Computed values

## amorphous SiO2 with 4.1 OH/nm², reaction [C2F3O2]* + Mo(CO)6 → [C2F3O2]Mo(CO)5* + CO at a full inhibitor layer of CF3COOH (bound by CF3COOH + OH* → C2O2F3* + H2O; 3.4 per nm²), lateral cell area: 1.45 nm²
ωB97M-V//r2SCAN+rVV10 results
remark: not checked against measurements; an unconfirmed saddle; one patch of a glass that a learned potential made; the slab has a lower form
ETS relative to the separated reactants: 0.75 eV
ΔE‡ (from the adsorbed state): 1.38 eV